| formula | case | theory | remark | isotropic component of the ¹⁷O hyperfine tensor [MHz] | ¹⁷O hyperfine coupling A_xx (smallest-magnitude principal value) [MHz] | oxygen-17 principal hyperfine parameter A of intermediate magnitude [MHz] | principal value of A(¹⁷O) with the largest magnitude [MHz] |
|---|---|---|---|---|---|---|---|
| amorphous InGaZnO₄ generated with a cooling rate of 270 K/ps | O atom (neighbours Ga at 1.80 Å (which has 3 O), Zn at 1.89 Å (4 O), In at 2.05 Å (6 O); 2.61 Å from the defect) at an O vacancy (charge +1; the missing O was bonded to 2 In and 1 Ga; nearest metals Ga at 1.8 Å, In at 2.0 Å, In at 2.5 Å, Ga at 3.5 Å and In at 3.5 Å) | r2SCAN | not checked against measurements; a learned potential made the glass; this form is never the stable one in HSE06 | -59.4 | -45.7 | -46.4 | -86.1 |